Calculated properties

We ran DFT-LDA on a neutral Cd vacancy (next to 3 Se and 1 Te) in Cd2SeTe (P3m1) (36-atom cell, from the pure elements) (remark: doubtful: it includes the strain energy of another functional's geometry) and found that its E_form is 2.68 eV.